{"compound": "O4Pb3Sr", "space_group": "Cmmm, No. 65", "method": "MACE-MPA-0 (machine-learned potential)", "formation energy [eV/atom]": -1.53}
{"compound": "CGe3Si2Sn2", "space_group": "Amm2, No. 38", "method": "r2SCAN", "formation energy [eV/atom]": 0.38}
{"compound": "Cs6Au4BrCl", "space_group": "I4/mmm", "method": "r2SCAN+D3(BJ)", "formation energy [eV/atom]": -0.97}
{"compound": "AgPd4SnZn2", "space_group": "P4/mmm, No. 123", "method": "r2SCAN", "formation energy [eV/atom]": -0.42}
{"compound": "AgCu2SbTe4", "space_group": "I-42m, No. 121", "method": "PBEsol", "formation energy [eV/atom]": 0.00}
{"compound": "YSc2In3Se6", "space_group": "C2/m", "method": "PBEsol", "formation energy [eV/atom]": -1.22}
{"compound": "Br4Cs2I2Te", "space_group": "I4/mmm, No. 139", "method": "PBEsol", "formation energy [eV/atom]": -1.18}
{"compound": "CuNO3", "space_group": "R-3c, No. 167", "method": "PBEsol", "formation energy [eV/atom]": -0.34}